| Crystal | Space group | System | Theory | Result |
|---|---|---|---|---|
| Cu3VTe3Se | R3m | - | r2SCAN | mean on site force constant (Cu) 87 N/m; mean on site force constant (V) 238 N/m; mean on site force constant (Te) 139 N/m; mean on site force constant (Se) 148 N/m |
| YMn6Ge6 | P6/mmm | - | PBEsol | plasma energy (carriers by spin, each) 1.1 eV; states at Fermi level (carriers by spin, each) 0.17 per eV per atom; electron phonon coupling lambda (carriers by spin, each) 0.16; transport electron phonon coupling (carriers by spin, each) 0.15 |
| BaCrSn2F8 | P-1 | temp. 300 K | r²SCAN+U+rVV10 | lattice thermal conductivity (a) 1.6 W/(m K); lattice thermal conductivity (b) 1.3 W/(m K); lattice thermal conductivity (c) 1.4 W/(m K) |
| Ca3V2O8 | C2/m | holes | HSE06 + spin-orbit coupling | Seebeck coefficient at 900 K (doping 1e+18 per cm³) 846 μV/K; Seebeck coefficient at 900 K (doping 1e+19 per cm³) 647 μV/K; Seebeck coefficient at 900 K (doping 1e+20 per cm³) 450 μV/K; Seebeck coefficient at 900 K (doping 1e+21 per cm³) 255 μV/K |
| SrAlON | Pca21 | temp. 600 K | r2SCAN | cubic forces at classical thermal displacements percent of harmonic 21; four phonon percent of heat carrying phonons scattering 14; tunnelling percent of conductivity 27 |
| BaLa2S4 | I-42d | temp. 600 K | r²SCAN+rVV10 | lattice thermal conductivity (a) 1.1 W/(m K); lattice thermal conductivity (b) 1.1 W/(m K); lattice thermal conductivity (c) 1.1 W/(m K) |
| monoclinic trilead bis(orthophosphate) | - | - | r²SCAN+rVV10 | mean phonon frequency (Pb) 72 cm-1; mean phonon frequency (P) 620 cm-1; mean phonon frequency (O) 458 cm-1 |
| AgIn2SbTe2 | Cmc21 | - | r²SCAN and r²SCAN+rVV10 | static dielectric constant 16.2 |
| MgMnN2 | R-3m | - | r²SCAN and HSE06 | static dielectric constant 23.5 |
| Ga4Sb3As | P-43m | - | r²SCAN+rVV10 | mean linear thermal expansion (100 K) 3.6 ppm/K; mean linear thermal expansion (200 K) 6.1 ppm/K; mean linear thermal expansion (300 K) 6.8 ppm/K; mean linear thermal expansion (400 K) 7.0 ppm/K; mean linear thermal expansion (500 K) 7.2 ppm/K; mean linear thermal expansion (700 K) 7.3 ppm/K |
| SrLaCuTeS2 | Cmcm | - | HSE06 | electronic permittivity 5.70; refractive index 2.39; birefringence 0.226; reflectance below the gap 0.168; electronic polarisability 24.1 Å³ per formula unit |
| In2Se2S | I41md | - | r²SCAN+rVV10 | formation energy -0.62 eV/atom |